Simulation summary

YCuAsH (P3m1) / PBE / mass density: 6.35 g/cm3 / atomization energy per atom: 4.01 eV per atom
Sc$_3$Zr$_2$TiSi$_4$ (P$\bar{4}$n2) / PBE / mass density: 4.30 g/cm3 / E$_{hull}$ (compound itself excluded from the hull): 50 meV/atom / atomization energy per atom: 5.61 eV per atom / DOS(E$_F$): 0.82 per eV per atom